{"compound": "Pt in hcp Ru at the symmetric tilt grain boundary with boundary plane (11-22) and rotation axis [1-100]", "system": "Ru substitutional site, 1.2 Å off the boundary plane, 1 solute/0.95 nm²", "method": "r2SCAN meta-GGA", "remark": "this method missed its lab check", "segregation energy ΔE_seg from a bulk Ru substitutional site (negative if bound) [eV]": -0.07}
{"compound": "gaseous SiH3(OEt)", "system": "name: ethoxysilane", "method": "binary-encounter-Bethe (BEB) theory on G0W0 levels//ωB97X-D3(BJ)", "remark": "not checked against measurements", "electron-impact ionization rate constant (Maxwellian EEDF, T_e = 2 eV) [m³/s]": 1.6e-16, "electron-impact ionization rate constant (Maxwellian EEDF, T_e = 3 eV) [m³/s]": 1.7e-15, "electron-impact ionization rate constant (Maxwellian EEDF, T_e = 5 eV) [m³/s]": 1.3e-14, "electron-impact ionization rate constant (Maxwellian EEDF, T_e = 10 eV) [m³/s]": 7.5e-14}
{"compound": "amorphous In-Ga-Zn oxide (In:Ga:Zn = 1:4:1)", "system": "O atom (bonded to 3 Ga; 2.83 Å from the defect) at an O vacancy holding two H (charge +2; as one H on metal and a hydroxyl; the missing O was bonded to 1 In, 1 Ga and 1 Zn; nearest metals Ga at 2.0 Å, In at 2.2 Å, Zn at 2.2 Å, Ga at 3.2 Å and Ga at 3.8 Å)", "method": "HSE06 on r2SCAN geometries", "remark": "such values missed their lab check; a learned potential made the glass", "¹⁷O quadrupole coupling C_Q (eQV_zz/h) [MHz]": 5.63}
{"compound": "elementary step C2H5* + * → CH3* + CH2* on Al-terminated Ni2Al3(10-11)", "method": "r2SCAN+rVV10//rev-vdW-DF2", "remark": "not checked against measurements", "ΔE_r (each adsorbed species calculated separately) [eV]": -0.44}